Calculated properties

| formula | case | theory | remark | result |
|---|---|---|---|---|
| a-ZrO2 on a-SiO2 | Si atom (bonded to 3 O at 1.54 to 1.56 Å; 2.2 Å from the defect's centre; 3.6 Å into the amorphous SiO2 from the interface) at an O vacancy (charge +2; 3.1 Å into the amorphous SiO2 from the interface) in a stack | r2SCAN ΔSCF on HSE06 geometries | atoms' shifts narrowly missed their lab check; one small model of the interface; a final state kept from drawing electrons into an empty level; the frozen core made Si's shifts 12% too large in test molecules | core-level Si 2p binding-energy shift (relative to the same atom without the defect) 1.87 eV |
| SiO2/Si3N4 | Si atom (bonded to 4 N at 1.69 to 1.94 Å; 2.7 Å from the defect's centre; 6.4 Å into the amorphous Si3N4 from the other interface) at an N vacancy (charge +1; 6.2 Å into the amorphous Si3N4 from the interface) in a stack | HSE06 ΔSCF | atoms' shifts narrowly missed their lab check; one small model of the interface; the frozen core made Si's shifts 12% too large in test molecules | core-level Si 2p binding-energy shift (relative to the same atom without the defect) 0.85 eV |
| SiO2/Si(110) structure after nitridation | Si atom (bonded to 1 O at 1.64 Å and 3 Si at 2.35 to 2.38 Å; bonded to the added O; 1.1 Å into the Si from the interface) at an N dangling bond (backed by two Si) with O in place of the N (charge 0; 0.1 Å into the amorphous SiO2 from the interface) in a stack | PBEsol ΔSCF on HSE06 geometries | atoms' shifts narrowly missed their lab check; one small model of the interface; the frozen core made Si's shifts 12% too large in test molecules | core-level Si 2p binding-energy shift (relative to the same atom without the defect) 0.42 eV; initial-state part of the Si 2p shift (relative to the same atom without the defect) 0.40 eV; final-state (screening) part of the Si 2p shift (relative to the same atom without the defect) 0.02 eV |
| Si3N4 on the polar faces of Al0.25Ga0.75N | Si atom (bonded to 3 N at 1.73 to 2.10 Å and 1 Ga at 2.53 Å; 2.5 Å from the defect's centre; 1.7 Å into the amorphous Si3N4 from the interface at the metal face (0001) of Al0.25Ga0.75N) at a Ga dangling bond (backed by three N) (charge -1; 0.5 Å into the Al0.25Ga0.75N from the interface at the metal face (0001) of Al0.25Ga0.75N) in a stack | HSE06 ΔSCF | atoms' shifts narrowly missed their lab check; one small model of the interface; the defect has rebonded away from its first site; the frozen core made Si's shifts 12% too large in test molecules | core-level Si 2p binding-energy shift (relative to the mean line inside the amorphous Si3N4 without the defect) -0.88 eV |
| a-Al2O3 on a-SiO2 | Si atom (bonded to 4 O at 1.59 to 1.67 Å; 4.8 Å from the defect's centre; 1.3 Å into the amorphous SiO2 from the interface) at interstitial H (charge +1; 2.3 Å into the amorphous SiO2 from the interface) in a stack | PBEsol ΔSCF on HSE06 geometries | atoms' shifts narrowly missed their lab check; one small model of the interface; includes a wider rearrangement of the stack; the frozen core made Si's shifts 12% too large in test molecules | core-level Si 2p binding-energy shift (relative to the same atom without the defect) 0.32 eV; initial-state part of the Si 2p shift (relative to the same atom without the defect) 0.31 eV; final-state (screening) part of the Si 2p shift (relative to the same atom without the defect) 0.01 eV |
| HfO2/SiO2/Si0.75Ge0.25(001) (channel strained to Si) | Si atom (bonded to 1 Cl at 2.08 Å, 2 Ge at 2.34 Å and 1 Si at 2.46 Å; bonded to the added Cl; 0.8 Å into the Si0.75Ge0.25 from the Si0.75Ge0.25/SiO2 interface at the channel's lower face) at a Si dangling bond (backed by two Ge and one Si) with added Cl (charge 0; 0.1 Å into the Si0.75Ge0.25 from the Si0.75Ge0.25/SiO2 interface at the channel's lower face) in a stack | PBEsol ΔSCF on HSE06 geometries | atoms' shifts narrowly missed their lab check; one small model of the interface; the alloy is an ordered stand-in; the frozen core made Si's shifts 12% too large in test molecules | core-level Si 2p binding-energy shift (relative to the same atom without the defect) 0.72 eV; initial-state part of the Si 2p shift (relative to the same atom without the defect) 0.73 eV; final-state (screening) part of the Si 2p shift (relative to the same atom without the defect) -0.01 eV |
| HfO2/SiO2/Si0.5Ge0.5(001) (channel strained to Si) | Si atom (bonded to 1 F at 1.60 Å, 1 O at 1.65 Å, 1 Si at 2.32 Å and 1 Ge at 2.33 Å; bonded to the added F; 0.8 Å into the Si0.5Ge0.5 from the Si0.5Ge0.5/SiO2 interface at the channel's upper face) at a Si dangling bond (backed by one Ge, one O and one Si) with added F (charge 0; 0.2 Å into the Si0.5Ge0.5 from the Si0.5Ge0.5/SiO2 interface at the channel's upper face) in a stack | r2SCAN ΔSCF on HSE06 geometries | atoms' shifts narrowly missed their lab check; one small model of the interface; the alloy is an ordered stand-in; the frozen core made Si's shifts 12% too large in test molecules | core-level Si 2p binding-energy shift (relative to the mean line inside the Si0.5Ge0.5 without the defect) 1.91 eV |
| metal-insulator-metal stack (amorphous SiO2, TiN(001) electrodes, O excess of 1.7 atoms/nm²) | Si atom (bonded to 3 O at 1.61 to 1.71 Å and 1 Si at 2.46 Å; 1.5 Å from the defect's centre; 3.0 Å into the amorphous SiO2 from the electrode's outer plane) at an O vacancy (3.9 Å into the amorphous SiO2 from the electrode's outer plane) in a stack | r2SCAN ΔSCF | atoms' shifts narrowly missed their lab check; one small model of the interface; the shift's zero is unsure by a few tenths of an eV; the frozen core made Si's shifts 12% too large in test molecules | core-level Si 2p binding-energy shift (relative to the mean line 3 to 5.5 Å from the metal in the amorphous SiO2 without the defect) -1.22 eV |
| silicon (Si) | complex of a substitutional tellurium atom and a substitutional platinum atom (TeSi–PtSi), charge 0, atom: Si with 1 Pt at 2.31 Å and 3 Si at 2.32 to 2.33 Å, 2.3 Å from the defect | r2SCAN ΔSCF | such values missed their lab check; the ground state's spin is unsure; one k-point can split like atoms by about 0.3 eV; the frozen core may make Si's shifts 10 to 20% too large | core-level Si 2p binding-energy shift (relative to the perfect crystal) -0.76 eV; initial-state part of the Si 2p shift (relative to the perfect crystal) -0.73 eV; final-state (screening) part of the Si 2p shift (relative to the perfect crystal) -0.03 eV |
| Si3N4 on polar-face GaN | Si atom (bonded to 3 N at 1.64 to 1.71 Å; 1.9 Å from the defect's centre; 4.5 Å into the amorphous Si3N4 from the interface at the N face (000-1) of GaN) at an N vacancy (charge +3; 5.3 Å into the amorphous Si3N4 from the interface at the N face (000-1) of GaN) in a stack | HSE06 ΔSCF | atoms' shifts narrowly missed their lab check; one small model of the interface; includes a wider rearrangement of the stack; the frozen core made Si's shifts 12% too large in test molecules | core-level Si 2p binding-energy shift (relative to the mean line inside the amorphous Si3N4 without the defect) 1.25 eV |
| Si4O5N2-on-silicon system with (001) substrate orientation | Si atom (bonded to 1 H at 1.58 Å and 3 Si at 2.37 to 2.39 Å; bonded to the added H; 2.3 Å into the Si from the interface) at interstitial H (charge +1; 1.3 Å into the Si from the interface) in a stack | HSE06 ΔSCF | atoms' shifts narrowly missed their lab check; one small model of the interface; the frozen core made Si's shifts 12% too large in test molecules | core-level Si 2p binding-energy shift (relative to the same atom without the defect) 1.15 eV |
| β-phase Ga2O3(-201) with an amorphous SiO2 overlayer | Si atom (bonded to 4 O at 1.57 to 1.79 Å; 3.3 Å from the defect's centre; 3.6 Å into the amorphous SiO2 from the interface) at an O vacancy (charge +2; 1.3 Å into the amorphous SiO2 from the interface) in a stack | HSE06 ΔSCF | atoms' shifts narrowly missed their lab check; one small model of the interface; includes a wider rearrangement of the stack; atoms move off their sites; the frozen core made Si's shifts 12% too large in test molecules | core-level Si 2p binding-energy shift (relative to the same atom without the defect) 1.04 eV |
| m-hafnia | complex of zirconium on the hafnium site and silicon on the hafnium site (ZrHf–SiHf), charge 0, atom: Si with 4 O at 1.64 to 1.73 Å, part of the defect | r2SCAN ΔSCF | such values missed their lab check; the frozen core may make Si's shifts 10 to 20% too large | core-level Si 2p binding-energy shift (relative to Si on Hf's site at charge 0) -0.03 eV; initial-state part of the Si 2p shift (relative to Si on Hf's site at charge 0) -0.03 eV; final-state (screening) part of the Si 2p shift (relative to Si on Hf's site at charge 0) 0.00 eV |
| nitrided SiO2 layer on the basal faces of 4H-SiC | Si atom (bonded to 4 O at 1.59 to 1.66 Å; 2.4 Å from the defect's centre; 3.1 Å into the amorphous SiO2 from the interface at the C face (000-1) of 4H-SiC) at an O vacancy (charge +1; spin moment 1 μB; 5.4 Å into the amorphous SiO2 from the interface at the C face (000-1) of 4H-SiC) in a stack | PBEsol ΔSCF on HSE06 geometries | atoms' shifts narrowly missed their lab check; one small model of the interface; the mean of any spin-split line; the carrier is trapped on other atoms nearby; the frozen core made Si's shifts 12% too large in test molecules; includes this model's interface dipole | core-level Si 2p binding-energy shift (relative to the mean line inside the 4H-SiC without the defect) 2.46 eV |
| Si3N4 on Si(001) | Si atom (bonded to 1 H at 1.48 Å, 2 N at 1.73 to 1.75 Å and 1 Si at 2.41 Å; bonded to the added H; 0.2 Å into the amorphous Si3N4 from the interface) at interstitial H (charge -1; 0.8 Å into the Si from the interface) in a stack | r2SCAN ΔSCF on HSE06 geometries | atoms' shifts narrowly missed their lab check; one small model of the interface; the frozen core made Si's shifts 12% too large in test molecules | core-level Si 2p binding-energy shift (relative to the same atom without the defect) -1.23 eV |
| coherent Si0.5Ge0.5/Si(001) heterostructure with Si0.5Ge0.5 strained to the substrate | Si atom (bonded to 1 Si at 2.36 Å and 2 Ge at 2.39 to 2.56 Å; 2.0 Å from the defect's centre; 3.5 Å into the Si0.5Ge0.5 from the interface) at a Ge vacancy (charge 0; 2.1 Å into the Si0.5Ge0.5 from the interface) in a stack | HSE06 ΔSCF | atoms' shifts narrowly missed their lab check; one small model of the interface; the frozen core made Si's shifts 12% too large in test molecules | core-level Si 2p binding-energy shift (relative to the same atom without the defect) 0.10 eV |
| o-Hf0.5Zr0.5O2(100) on a-SiO2 | Si atom (bonded to 4 O at 1.57 to 1.68 Å; 2.8 Å from the defect's centre; 1.0 Å into the amorphous SiO2 from the interface) at an O vacancy with added F (charge +1; 0.4 Å into the orthorhombic Hf0.5Zr0.5O2 from the interface) in a stack | r2SCAN ΔSCF on HSE06 geometries | atoms' shifts narrowly missed their lab check; one small model of the interface; the alloy is an ordered stand-in; the frozen core made Si's shifts 12% too large in test molecules | core-level Si 2p binding-energy shift (relative to the same atom without the defect) 0.54 eV |
| 4H-silicon carbide | rhodium on the silicon site (RhSi), 4H polytype, charge +1, on the Si site with 4 C at 1.89 to 1.90 Å, atom: Si with 4 C at 1.88 to 1.90 Å, 3.1 Å from the defect | r2SCAN ΔSCF | such values missed their lab check; the frozen core may make Si's shifts 10 to 20% too large | core-level Si 2p binding-energy shift (relative to the same site in the perfect crystal) 0.34 eV; core-level Si 2p binding-energy shift (relative to the mean over Si's sites in the perfect crystal) 0.36 eV; initial-state part of the Si 2p shift (relative to the same site in the perfect crystal) 0.39 eV; final-state (screening) part of the Si 2p shift (relative to the same site in the perfect crystal) -0.05 eV |
| HfO2 (monoclinic, (001) orientation) on SiO2 (amorphous) | Si atom (bonded to 3 O at 1.65 to 1.66 Å and 1 Si at 2.42 Å; 1.4 Å from the defect's centre; 5.2 Å into the amorphous SiO2 from the interface) at an O vacancy (charge 0; 6.2 Å into the amorphous SiO2 from the interface) in a stack | HSE06 ΔSCF | atoms' shifts narrowly missed their lab check; one small model of the interface; the frozen core made Si's shifts 12% too large in test molecules | core-level Si 2p binding-energy shift (relative to the same atom without the defect) -0.67 eV |
| a-HfO2 and a-SiO2 between two TiN(001) electrodes (+1.7 O/nm²) | Si atom (bonded to 3 O at 1.64 to 1.65 Å and 1 N at 1.67 Å; bonded to the added N; 3.6 Å into the amorphous SiO2 from the electrode's outer plane) at N on O's site (2.1 Å into the amorphous SiO2 from the electrode's outer plane) in a stack | r2SCAN ΔSCF | atoms' shifts narrowly missed their lab check; one small model of the interface; the stack has a lower, rebuilt form; the shift's zero is unsure by a few tenths of an eV; the frozen core made Si's shifts 12% too large in test molecules | core-level Si 2p binding-energy shift (relative to the mean line 3 to 5.5 Å from the metal in the amorphous SiO2 without the defect) -1.42 eV |
| HfO2/nitrided-SiO2 gate stack on Si(001) | Si atom (bonded to 1 F at 1.59 Å, 1 O at 1.64 Å and 2 Si at 2.34 Å; bonded to the added F; 0.5 Å into the Si from the Si/SiO2 interface at the channel's upper face) at a Si dangling bond (backed by two Si and one O) with added F (charge 0; 0.2 Å into the amorphous SiO2 from the Si/SiO2 interface at the channel's upper face) in a stack | PBEsol ΔSCF on HSE06 geometries | atoms' shifts narrowly missed their lab check; one small model of the interface; the frozen core made Si's shifts 12% too large in test molecules | core-level Si 2p binding-energy shift (relative to the same atom without the defect) 0.79 eV; initial-state part of the Si 2p shift (relative to the same atom without the defect) 0.64 eV; final-state (screening) part of the Si 2p shift (relative to the same atom without the defect) 0.15 eV |
| SiO2-capped Si0.75Ge0.25(110) pseudomorphically strained to silicon | Si atom (bonded to 1 F at 1.58 Å and 3 O at 1.60 to 1.61 Å; bonded to the added F; 5.9 Å into the amorphous SiO2 from the interface) at an O dangling bond (backed by one Si) with F in place of the O (charge 0; 5.8 Å into the amorphous SiO2 from the interface) in a stack | r2SCAN ΔSCF on HSE06 geometries | atoms' shifts narrowly missed their lab check; one small model of the interface; the frozen core made Si's shifts 12% too large in test molecules | core-level Si 2p binding-energy shift (relative to the same atom without the defect) 0.50 eV |
| HfO2-on-silicon system with (001) substrate orientation | Si atom (bonded to 1 O at 1.70 Å and 2 Si at 2.41 to 2.43 Å; 3.9 Å from the defect's centre; 0.3 Å into the Si from the interface) at an O vacancy with added H (charge +1; 1.7 Å into the amorphous HfO2 from the interface) in a stack | HSE06 ΔSCF | atoms' shifts narrowly missed their lab check; one small model of the interface; atoms move off their sites; the passivant doesn't stay bonded at the defect; the frozen core made Si's shifts 12% too large in test molecules | core-level Si 2p binding-energy shift (relative to the mean line inside the Si without the defect) 1.29 eV |
| Hf0.5Zr0.5O2/SiO2 on Si(001) | Si atom (bonded to 3 O at 1.62 to 1.67 Å and 1 Si at 2.42 Å; 1.3 Å from the defect's centre; 1.1 Å into the amorphous SiO2 from the SiO2/Hf0.5Zr0.5O2 interface nearest the channel's lower face) at an O vacancy (charge 0; 2.3 Å into the amorphous SiO2 from the SiO2/Hf0.5Zr0.5O2 interface nearest the channel's lower face) in a stack | PBEsol ΔSCF on HSE06 geometries | atoms' shifts narrowly missed their lab check; one small model of the interface; includes a wider rearrangement of the stack; the frozen core made Si's shifts 12% too large in test molecules; includes this model's interface dipole | core-level Si 2p binding-energy shift (relative to the mean line inside the Si without the defect) 2.54 eV; initial-state part of the Si 2p shift (relative to the mean line inside the Si without the defect) 1.02 eV; final-state (screening) part of the Si 2p shift (relative to the mean line inside the Si without the defect) 1.52 eV |